We ran optB88-vdW//rev-vdW-DF2 on atomic C adsorbed on Ru/Si-terminated CsCl-type RuSi(110) precovered with 12.3 Si per nm² (slab cell with a surface area of 0.97 nm²) (remark: the same calculation in rev-vdW-DF2 missed its lab check on clean surfaces) and found that its E_f (vs. CH₄(g), H₂(g)) is 1.85 eV and its change in E_ads with respect to the pristine surface (positive = less strongly bound) is -0.34 eV.
We ran r2SCAN+rVV10//rev-vdW-DF2 on C(ads) on Ir(111) predosed with N to 5.8 atoms per nm² (slab cell with a surface area of 1.03 nm²) (remark: the same calculation in rev-vdW-DF2 missed its lab check on clean surfaces) and found that its E_f (vs. CH₄(g), H₂(g)) is 2.54 eV and its change in E_ads with respect to the pristine surface (positive = less strongly bound) is 1.14 eV.
We ran RPBE//rev-vdW-DF2 on CH₃CCH₂N(CH₃)CH₃ on the Al-terminated (101̄1) surface of Ni₂Al₃ (remark: the same calculation in rev-vdW-DF2 missed its lab check) and found that its ΔEf (vs. CH₄(g), NH₃(g), H₂(g)) is 5.04 eV.
When SiHF₂(ads) on Ti₅Si₃(0001) with Si/Ti termination is calculated with optB88-vdW//rev-vdW-DF2 (remark: the same calculation in rev-vdW-DF2 missed its lab check; the program warned about an electronic state), the ΔEf (vs. HF(g), SiH₄(g), H₂(g)) is -4.38 eV.
We ran rev-vdW-DF2 on AlH(CH₃) on the Al/Co-terminated (110) surface of CoAl at an initial Cl coverage of 6.6 atoms nm⁻² (slab cell with a surface area of 0.91 nm²) (remark: this method missed its lab check on clean surfaces; a bond is so stretched that an adsorbate may be little more than its pieces; an adsorbed state may be short-lived) and found that its energy of formation from Al(s) and CH₄(g) is -1.32 eV and its change in E_ads with respect to the pristine surface (positive = less strongly bound) is 0.22 eV.
When Al(CH₃CH(CH₂)CH₃)(CH₃)/Al-terminated D0₂₃-ZrAl₃(110) is calculated with rev-vdW-DF2 (remark: this method missed its lab check; some starts fell apart, so it may be short-lived), the E_form (ref. Al(s), CH₄(g), H₂(g)) is 2.30 eV.
We ran DFT-HSE06 on N vacancy close to the GaN(0001)/Al₂SiO₅ interface (6.1 Å into the GaN from interface 2, the N face, (000-1), of GaN against Al2SiO5, at a site bonded to 4 Ga, Fermi level at the VBM of GaN, against N2 molecules) (remark: one site in one model; not converged with the cell's size; an unsure charge correction; not checked against measurements) and found that its E_form(q = +3) is -1.04 eV.
We ran optB88-vdW//rev-vdW-DF2 on atomic N adsorbed on Ru(0001) precovered with 1.3 cod per nm² (1.59 nm² cell, cod: 1,5-cyclooctadiene) (remark: the same calculation in rev-vdW-DF2 missed its lab check on clean surfaces) and found that its E_f (vs. NH₃(g), H₂(g)) is -0.46 eV.
When interstitial H near the SiO₂/GaN(11̄00) interface (3.5 Å into the amorphous SiO2 from interface 2, bonded to 1 O at charge +1, bonded to 1 Si at charge -1, Fermi level at the VBM of GaN, against H2 molecules) is calculated with HISS (remark: one site in one model; its depth differs with its charge; not checked against measurements), the E_form(q = +1) is -2.67 eV.
We ran rev-vdW-DF2 on an atomic H adsorbate on the Al termination of Al₃Ti(110) after preadsorption of CH₃ to a surface density of 8.6 per nm² (slab cell with a surface area of 1.4 nm²) (remark: this method missed its lab check on clean surfaces; the surface itself rearranges; the layer rearranges into a lower form than its reference; the layer is metastable) and found that its formation energy w.r.t. H₂ gas is -0.29 eV and its change in E_ads with respect to the pristine surface (positive = less strongly bound) is -0.13 eV.
When PH2 adsorbed on Rh(100) is calculated with r2SCAN+rVV10//rev-vdW-DF2 (remark: the same calculation in rev-vdW-DF2 missed its lab check), the E_f (vs. PH₃(g), H₂(g)) is -2.43 eV.
When cyclo[CH(SiH₂)CHCHCHCH]* on Si-terminated HfSi(210) (b < c < a setting) is calculated with rev-vdW-DF2 (remark: this method missed its lab check), the ΔEf (vs. SiH₄(g), CH₄(g), H₂(g)) is 4.39 eV.
When interstitial O near the interface of amorphous SiO2 on amorphous InGaZnO4 (4.7 Å into the amorphous InGaZnO4 from interface 1, bonded to 1 Ga + 1 In + 1 O at charge +2, bonded to 2 Ga + 2 In at charge -2, Fermi level at the VBM of amorphous InGaZnO4, against O2 molecules) is calculated with DFT-r2SCAN (remark: one site in one model; its depth differs with its charge; not checked against measurements), the E_form(q = +2) is 0.68 eV and the E_form(q = +1) is 0.81 eV.
When substitutional boron on the silicon site in the vicinity of the polar-face 4H-SiC/SiO₂ interface (1.5 Å into the amorphous SiO2 from interface 2, the C face, (000-1), of 4H-SiC against SiO2, at a site bonded to 1 C + 3 O, Fermi level at the VBM of 4H-SiC, against α-rhombohedral B and Si) is calculated with DFT-r2SCAN (remark: one site in one model; not checked against measurements), the E_form(q = +1) is 2.37 eV, the E_form(q = 0) is 2.21 eV and the E_form(q = -1) is 3.03 eV.
When interstitial O in amorphous Ga-Zn oxide (Ga:Zn = 5:1) (at a site where it rests at charge 0 as a peroxide ion, with O bonded to Ga at 1.98 Å, Zn at 2.02 Å, and O bonded to Ga at 1.89 Å, Zn at 2.06 Å, Fermi level at the conduction band minimum, against ½O2) is calculated with HISS (remark: a learned potential made the glass; not checked against measurements, and a related check on crystals missed; one site in one model), the E_form, charge state -2 is -3.27 eV.
We ran DFT-HSE06 on V_O in a-In-Ga-Sn-O (In:Ga:Sn = 4:1:1) (O site with 3 In + 1 Sn neighbours, averaged over 3 sites, EF = CBM, ½O₂ reference) (remark: a learned potential made the glass; not checked against measurements; some of its traps are shallow in r2SCAN, and may ionise in a larger cell) and found that its E_form, charge state 0 is 3.30 eV.